DFT results

When a neutral Ca interstitial in Ca2Mg5Y (I4/mmm) (32-atom cell, from the pure elements) is calculated with r²SCAN, the energy of formation is 1.55 eV.

We ran HSE on neutral V_As in monoclinic ordered AlP₀.₆As₀.₄ (C2) (30-atom cell, μ_i = μ_i(pure element)) and found that its energy of formation is 4.63 eV.